First-principles data

| Crystal | Space group | Theory | Remark | Alloy formation enthalpy from the I4/mmm parent compounds Ir4Ni5 and Ir4Pd5 [meV per atom] |
|---|---|---|---|---|
| Ir4NiPd4 | Imm2 | LDA | doubtful: it includes the strain energy of another functional's geometry | 15.62 |